At the r²SCAN+rVV10 level, the reaction O-H* + MoCl5 → O-MoCl4* + HCl at a full inhibitor layer of butanoic acid (bound by nPrCOOH + OH* → C4H7O2* + H2O; 3.4 per nm²) on a-SiO2 (4.1 OH/nm²) (1.45 nm² cell) (remark: an unconfirmed saddle; one patch of a glass that a learned potential made; the slab has a lower form) shows an atoms-in-molecules (AIM) charge of the reacting O atom at the transition state of -1.39 e, an atoms-in-molecules (AIM) charge of the reacting H atom at the transition state of 0.52 e, an atoms-in-molecules (AIM) charge of the reacting Mo atom at the transition state of 2.15 e and an atoms-in-molecules (AIM) charge of the reacting Cl atom at the transition state of -0.48 e.

According to r²SCAN+rVV10, the reaction O-H* + MoO2Cl2 → O-MoO2Cl* + HCl at a full inhibitor layer of 1,3-diisopropylimidazol-2-ylidene (bound by IiPr → IiPr*; 0.9 per nm²) on a-Al2O3 (7.2 OH/nm²) (1.11 nm² cell) (remark: one patch of a glass that a learned potential made; the slab has a lower form) has an atoms-in-molecules (AIM) charge of the reacting O atom at the transition state of -1.22 e, an atoms-in-molecules (AIM) charge of the reacting H atom at the transition state of 0.52 e, an atoms-in-molecules (AIM) charge of the reacting Mo atom at the transition state of 2.57 e and an atoms-in-molecules (AIM) charge of the reacting Cl atom at the transition state of -0.60 e.